Simulation summary

Q: What does ωB97M-V/SMD//B3LYP-D4 with no outer waters give for [Au(C₃H₄N₂)(OH)] in aqueous solution (linear, singlet, ligand bound by 1 ring N, protonated at ring N; ligand, in any protonation state: imidazole)?
A: The Au–N(ring) Wiberg bond index is 0.39 and the Wiberg bond index (WBI) between Au and the hydroxo ligand is 0.42.

Task: estimate the ωB97M-V/SMD//B3LYP-D4 with no outer waters result for the aqueous species Au(C₆H₅N₃)(OH)(H₂O)₂²⁺ (square planar, singlet, ligand bound by 1 ring N, protonated at ring N; ligand, in any protonation state: benzotriazole).
Answer: Au–N(ring) Wiberg bond index 0.48, Wiberg bond index (WBI) between Au and the hydroxo ligand 0.62, WBI_min(Au–OH2) 0.27 and largest Au–O(water) Wiberg bond index 0.31